compound, symmetry, theory, result
potassium iron(III) diphosphate, "P2_1/c, monoclinic", r2SCAN+U, maximum sphere-projected spin moment 4.06 μB; splitting between spin-up and spin-down bands averaged over the top 1 eV of filled states 0.017 eV; average spin splitting in the lowest 1 eV of unoccupied states 0.00 eV; total energy of the lowest non-AM ordering minus that of the lowest AM ordering 0.1 meV per magnetic atom
kyawthuite (BiSbO4), C2/c, r2SCAN, bulk modulus K 99 GPa
PdAu4Zn5, "P4/mmm, tetragonal", r2SCAN, elastic tensor component C11 145 GPa; elastic tensor component C12 137 GPa; elastic tensor component C13 138 GPa; elastic tensor component C33 144 GPa; elastic tensor component C44 54.8 GPa; elastic tensor component C66 59.8 GPa
AgAl5Se8, C2, r2SCAN, electron effective mass m* 0.26 m₀